## NbS8Sn2Zr (space group No. 6)
r²SCAN+D3(BJ) results
volume: 22.6 Å³ per atom

## As2Cu2Hf2SiSn (space group No. 115)
HSE06 results
volume: 17.0 Å³ per atom

## Mn3Fe6Ni4Pd2 (space group P-1)
r2SCAN results
magnetic moment: 2.09 μB per atom

## C6H4FNO2 (space group No. 2), at 1.5 gigapascals
rVV10 results
electron effective mass: 2.05 electron masses

## SrMg2Hg6 (space group Immm), +3.6% biaxial strain in the (001) plane, other dimensions held
PET-OMAD-S (machine-learned potential) results
remark: doubtful: it relaxed to a cell whose proportions differ from the given one's by over 8%
energy relative to the unstrained cell: 14.93 meV/atom
mean in-plane stress, positive in tension: 2.515 GPa

## CuOsSc2 (space group No. 123)
PBEsol results
bulk modulus: 126 GPa

## NiS2SeSi (space group No. 12)
OFR2 results
remark: doubtful: it includes the strain energy of another functional's geometry
formation energy: -0.51 eV per atom

## Ta6GaAl (space group P-6m2), on the lattice of Zr6GaAl
PBEsol results
density of states within about 0.2 eV of the Fermi level: 1.494 states/eV per atom

## Nb2Pt2S6TeSe (space group Cm)
PBEsol+DMFT results
theoretical band gap: 0.00 eV

## F6InSb (space group No. 12), uniaxial strain ∥ [100]: +3%
LDA results
hole mass (harmonic mean over directions): 0.999 m_e

## LiO3Ru (space group No. 166)
MACE-MPA-0 (machine-learned potential) results
formation energy: -1.20 eV per atom

## C8H4I2O2 (space group No. 15)
rVV10 results
remark: doubtful
hole mass (harmonic mean over directions): 4.218 m_e

## B7N4P3 (space group No. 119), uniaxial strain ∥ [100]: +1%
PBEsol results
theoretical band gap: 0.43 eV

## CuHf2Ir3Si4 (space group No. 115)
HSE06 results
formation energy: -0.83 eV per atom

## AlFeSn (space group No. 107), biaxial ε∥ = +2.25%, (001) plane
vdW-DF-cx results
density of states within about 0.2 eV of the Fermi level: 0.201 states/eV per atom
mean Fermi velocity: 5.744 10⁵ m/s
spin polarisation near the Fermi level: 91.97 %
largest spin moment on one atom: 1.185 μB

## Hf3Zn5 (space group No. 47)
SevenNet-l3i5 (machine-learned potential) results
volume: 17.5 Å³ per atom

## CaF6Re (space group No. 166)
HSE06 results
formation energy: -2.85 eV per atom

## VS (space group I41md)
r2SCAN results
elastic constant C13: 96.99 GPa
elastic constant C33: 294.1 GPa
elastic constant C44: 108.3 GPa
Poisson's ratio (Hill average): 0.226
longitudinal speed of sound in a polycrystal: 7.996 km/s
transverse speed of sound in a polycrystal: 4.755 km/s

## Co2Nb (space group No. 194), -1.5% [0001] uniaxial strain, lateral dimensions fixed
r2SCAN results
magnetic moment: 0.81 μB per atom

## wurtzite MnTe (space group No. 186), (10-10) in-plane biaxial strain of +2%, no out-of-plane cell relaxation
LAK results
remark: not the ground state
magnetic moment: 2.50 μB per atom

## Co2Cu2Ni (space group No. 2), P-1 ordering, 50% unlike pairs
MACE-MPA-0 (machine-learned potential) results
volume: 11.3 Å³ per atom

## Fe5Co4Pt (space group P4/mmm)
PBEsol results
density of states within about 0.2 eV of the Fermi level: 0.778 states/eV per atom
spin polarisation near the Fermi level: -58.32 %
largest spin moment on one atom: 2.789 μB

## Ta4Zr (space group No. 87)
EAM (force field) results
bulk modulus: 180 GPa

## LaMg5Ga2 (space group Immm)
WC results
density of states within about 0.2 eV of the Fermi level: 0.401 states/eV per atom

## Ni2PdPt2Ru (space group No. 123), biaxial ε∥ = +1%, (001) plane
LDA results
density of states within about 0.2 eV of the Fermi level: 1.612 states/eV per atom
spin polarisation near the Fermi level: -31.63 %
largest spin moment on one atom: 0.443 μB

## Pd3S3SeTe2 (space group No. 156)
r²SCAN+D3(BJ) results
formation energy: -0.29 eV per atom

## La3Mg4Sr (space group No. 141)
r2SCAN results
density of states within about 0.4 eV of the Fermi level: 1.007 states/eV per atom
energy relative to the P4/mmm order: -0.650 meV/atom

## T′-type La3Ni2O6, biaxial ε∥ = -2.4%, (001) plane
r2SCAN results
strain normal to the (001) plane: 1.684 %

## BaO6RhSe (space group No. 149)
r2SCAN results
volume: 14.3 Å³ per atom

## STe3Zr2 (space group No. 164)
SOGGA results
theoretical band gap: 0.00 eV

## cubic Br3CsPb (space group No. 221), uniaxial strain ∥ [110]: +1%
PET-MAD-S 1.6 (machine-learned potential) results
energy relative to the unstrained cell: 0.206 meV/atom
uniaxial stress, positive in tension: 0.159 GPa

## BaBiBrCa (space group No. 166), lattice fixed to that of BaCaSbBr
r2SCAN results
elastic Debye temperature: 164.3 K